| Compound | Symmetry | Theory | ΔHf [eV/atom] |
|---|---|---|---|
| NaBi2 | Fd-3m | DFT-PBEsol | -0.14 |